Simulation summary

[LDA] TiMoAl4 (F222) (remark: doubtful: it includes the strain energy of another functional's geometry): formation energy from the elements = -0.16 eV per atom
[SCAN] WMoO6 (P4/nmm) (remark: doubtful: it includes the strain energy of another functional's geometry): formation energy from the elements = -2.17 eV per atom
[TPSS] Ti3W2VN6 (No. 38) (remark: doubtful: it includes the strain energy of another functional's geometry): formation energy from the elements = -1.13 eV per atom
[PBE] WTi3O8 (No. 10) (remark: doubtful: it includes the strain energy of another functional's geometry): formation energy from the elements = -2.69 eV per atom